First-principles data

formula  symmetry  system  theory  remark  result  measured
CuCrAsCl  R3m  -  PET-OMat-S (machine-learned potential)  -  formation energy per atom -0.12 eV atom⁻¹  -
FeCo2Ni3  C2/m, #12  -  WC  -  magnetic moment per atom 1.31 μB per atom  -
fluorite-type SiO2  Fm-3m, #225  -  PBE  -  theoretical density 4.152 g/cm3; average nearest-neighbor distance ⟨d_NN⟩ 1.984 Å; cell parameter a 4.581 Å; shortest interatomic distance involving Si 1.984 Å  SiO2 (amorphous, fused quartz fiber): density 2.2 g/cm³
AlH2F  P4/mmm  on the lattice of GaH2F  r2SCAN  -  calculated energy band gap 2.40 eV  -
CoNiSiO4  P21/c, #14  -  PBE+U  -  magnetic moment per atom 0.00 μB per atom  -
GeSi2N4  P21/m, #11  shear strain of +3% between the [010] and [100] directions  PBE+D3(BJ)  doubtful  conduction-band effective mass 0.51 m_e  -
gamma-CuBr  F-43m, #216  uniaxial [110] strain of -0.8%  GFN1-xTB (tight binding)  -  strain energy 0.170 meV/atom; uniaxial tensile stress (negative in compression) -0.262 GPa  -
TiMoN2  Cc, #9  (100) biaxial strain, ε = -0.75%  optB88-vdW  -  density of states within about 0.4 eV of the Fermi energy 0.417 states/eV per atom  -
PdPtCo2O4  C2/m, #12  -  PBE  -  cell parameter a 12.03 Å; b 2.859 Å; unit-cell edge length c 4.945 Å; theoretical density 9.530 g/cm3; average nearest-neighbor distance ⟨d_NN⟩ 1.935 Å; conventional unit-cell parameter β 97.87 degrees  -
RbBSe3  P21/c, #14  (100) biaxial strain, ε = +1.6%  PBEsol  -  hole effective mass (harmonic mean over directions) 1.161 m_e; strain energy 1.288 meV/atom; avg. in-plane stress (+ = tension) 0.659 GPa  -
PtCoSi2  Pmc21  -2.4% uniaxial strain along [100]  PBEsol  -  density of states within about 0.2 eV of the Fermi energy 0.274 states/eV per atom  -
RuCoNi  Cm, #8  (100) biaxial strain, ε = +2.4%  revTPSS  -  magnetic moment per atom 0.70 μB per atom  -
hexagonal HfB2  -  -  PBEsol  -  theoretical density 11.38 g/cm3; average nearest-neighbor distance ⟨d_NN⟩ 2.035 Å; cell parameter a 3.126 Å; unit-cell edge length c 3.449 Å; mean Hf-site bond distance (CN = 12) 2.496 Å  density 11.19 g/cm³, a = 3.14, c = 3.47 Å (C32)
SnSiO4  I-4  -  PBEsol  -  cell volume per atom 17.7 Å^3/atom  -
FePt  Pm-3m, #221  using the FeNi cell parameters  AM05  -  density of states within about 0.2 eV of the Fermi energy 1.449 states/eV per atom; average v_F 3.407 10⁵ m/s; spin polarisation in the vicinity of the Fermi level -46.37 %; largest local magnetic moment (spin contribution) 2.387 μ_B  unstrained FePt (CuAuI type, P4/mmm): ordered moment 2.8 μB (for Fe, 300 K, atomically ordered)
Sn3SiO8  P2, #3  -  PBEsol  -  calculated minimum direct band gap 1.654 eV  -